At the LC-ωPBE-D3(BJ)/SMD//B3LYP-D4 level, HF + Ta(O)(OH)2(NHTa(O)(OH)2) → Ta(O)(OH)2(NH2) + Ta(O)F(OH)2 (in water) (1 M undissociated species in pure water, implicit solvent only) (remark: checked against only a few measurements; the continuum hydrates HF too weakly) shows a ΔG of reaction (25 °C) of -80.4 kJ mol⁻¹.

According to HSE06 on r2SCAN+rVV10 geometries, non-polar orthorhombic (Pbcn) HfO2 with Al on 6.25% of the cation sites and Nb on 6.25% of the cation sites (stress-free, one quasi-random Hf28Al2Nb2O64 cell) (remark: not checked against measurements) has a ΔE relative to the polar Pca2_1 phase of -33.7 meV per formula unit.

According to harmonic transition-state theory on optB88-vdW//rev-vdW-DF2, the decomposition SiHI2* → SiHI* + I* over MnP-structured RhSi (011), Si termination, axes b < a < c (remark: the same calculation in rev-vdW-DF2 missed its lab check on barriers) has a log10(kf/s⁻¹) at 200 °C of 12.5, a log10(kf/s⁻¹) at 300 °C of 12.6, a log10(kf/s⁻¹) at 400 °C of 12.6 and a log10 of the reverse rate constant in s⁻¹ at 300 °C, per site at unit coverages of 9.8.

At the DD-RSH-CAM level, a tungsten interstitial in β-Ga2O3 (remark: a lower state may be missing; this method missed its lab check on levels) shows a photoluminescence linewidth at 300 K for recombination of a valence-band hole with the defect in charge state +4 of 0.74 eV.